Simulation summary

monoclinic Cu3GeP7 [P21/m, monoclinic] by r2SCAN => total magnetic moment per atom 0.00 Bohr magnetons per atom
tetragonal Ag6TlTe2 [P4/mmm, tetragonal] by r2SCAN => total magnetic moment per atom 0.00 Bohr magnetons per atom